Within LAK on r2SCAN geometries, an O atom (bonded to 1 In, 1 Ga and 1 Zn at 1.88 to 2.05 Å) in low-density amorphous structure of InGaZnO4 at 5.24 grams per cubic centimetre (defect-free quenched configuration #8) (remark: such values missed their lab check; a learned potential made the glass) is found to have a ¹⁷O QCC (C_Q) of 4.66 MHz.